formula	case	method	remark	Arrhenius activation energy of the forward reaction (250 °C) [eV]	log10 of the rate constant of the forward reaction in s⁻¹ (250 °C)	log10 of the reverse rate constant in s⁻¹ (250 °C)	Arrhenius activation energy of desorption of the gaseous product (250 °C) [eV]	log10 of the rate constant of desorption of the gaseous product in s⁻¹ (250 °C)
amorphous Al2O3 with 7.2 OH per nm²	reaction C2F3O2* + H* → CF3COOH at a full inhibitor layer of CF3COOH (bound by CF3COOH + OH* → C2O2F3* + H2O; 3.6 per nm²), 1.11 nm² cell	transition-state theory on optB88-vdW//r²SCAN+rVV10	r2SCAN+rVV10 missed its lab check on layers' densities and losses; one patch of a glass that a learned potential made; the slab has a lower form	0.66	6.9	12.2	0.89	8.9